Calculated properties

| Compound | Symmetry | Theory | Result | observed |
|---|---|---|---|---|
| Be5CdTe6 | P31m | PET-OMAD-S (machine-learned potential) | second-order elastic constant C44 25.57 GPa; νH 0.266; polycrystalline P-wave velocity 4.200 km s⁻¹; S-wave velocity of the polycrystalline material 2.371 km s⁻¹; Debye temperature derived from elastic moduli 272.9 K | - |
| HfZr₃CN₃ | P3m1 | SevenNet-l3i5 (machine-learned potential) | second-order elastic constant C44 103.0 GPa; νH 0.287; polycrystalline P-wave velocity 6.927 km s⁻¹; S-wave velocity of the polycrystalline material 3.785 km s⁻¹; Debye temperature derived from elastic moduli 542.5 K | - |
| MgCuIn | F4̄3m | r2SCAN | second-order elastic constant C44 25.68 GPa; νH 0.312; polycrystalline P-wave velocity 4.232 km s⁻¹; S-wave velocity of the polycrystalline material 2.213 km s⁻¹; Debye temperature derived from elastic moduli 271.7 K | - |
| CdIn₄P₄S | R3m | PET-OMAD-S (machine-learned potential) | second-order elastic constant C44 24.15 GPa; νH 0.302; polycrystalline P-wave velocity 4.564 km s⁻¹; S-wave velocity of the polycrystalline material 2.430 km s⁻¹; Debye temperature derived from elastic moduli 275.3 K | - |
| SrNbIr₂Al | I4̄m2 | PET-MAD-S 1.6 (machine-learned potential) | second-order elastic constant C44 48.72 GPa; νH 0.322; polycrystalline P-wave velocity 4.423 km s⁻¹; S-wave velocity of the polycrystalline material 2.265 km s⁻¹; Debye temperature derived from elastic moduli 277.3 K | - |
| ilmenite-type MgGeO3 | R-3 | PET-OMAD-S (machine-learned potential) | second-order elastic constant C44 81.61 GPa; νH 0.269; polycrystalline P-wave velocity 7.816 km s⁻¹; S-wave velocity of the polycrystalline material 4.395 km s⁻¹; Debye temperature derived from elastic moduli 680.6 K | longitudinal speed of sound 7.97 km/s (ilmenite structure, polycrystal), transverse speed of sound 4.21 km/s (ilmenite structure, polycrystal) |
| Cs2AgCl | P4/mmm | SevenNet-l3i5 (machine-learned potential) | second-order elastic constant C44 3.76 GPa; νH 0.253; polycrystalline P-wave velocity 2.093 km s⁻¹; S-wave velocity of the polycrystalline material 1.204 km s⁻¹; Debye temperature derived from elastic moduli 114.9 K | - |
| Ti₂RuCu | Fm3̄m | PBEsol | second-order elastic constant C44 81.76 GPa; direction-averaged Drude plasma frequency 4.032 eV; ρ0λ averaged over transport directions 10.41 10⁻¹⁶ Ω m²; νH 0.393 | - |
| LaZrSbO₆ | P312 | MACE-MPA-0 (machine-learned potential) | second-order elastic constant C44 48.79 GPa; νH 0.313; polycrystalline P-wave velocity 5.833 km s⁻¹; S-wave velocity of the polycrystalline material 3.043 km s⁻¹; Debye temperature derived from elastic moduli 411.8 K | - |
| Ti2MoCu | Fm-3m | PBEsol | second-order elastic constant C44 78.28 GPa; νH 0.326; polycrystalline P-wave velocity 5.947 km s⁻¹; S-wave velocity of the polycrystalline material 3.022 km s⁻¹; Debye temperature derived from elastic moduli 413.0 K | - |
| CaMgGe | P6₃/mmc | SevenNet-0 (machine-learned potential) | second-order elastic constant C44 20.96 GPa; νH 0.315; polycrystalline P-wave velocity 4.596 km s⁻¹; S-wave velocity of the polycrystalline material 2.389 km s⁻¹; Debye temperature derived from elastic moduli 278.6 K | - |
| TaNi₂Ga | Fm3̄m | PBEsol | second-order elastic constant C44 93.24 GPa; νH 0.401 | - |